Calculations on Ti2NbN3 in C2/m (+2.4% shear strain between [010] and [100]) with revPBE yield a density of electronic states g(E) within roughly 0.4 eV on either side of the Fermi level of 0.420 states/eV per atom.